Simulation summary

The (111) face of Au<sub>3</sub>Li [Pm-3m] (6.9 Å film) was studied in GGA-PBEsol, where its mean NN distance equals 2.792 Å, its film thickness measured between the outermost atomic centers equals 4.977 Å and its shortest interatomic distance equals 2.768 Å.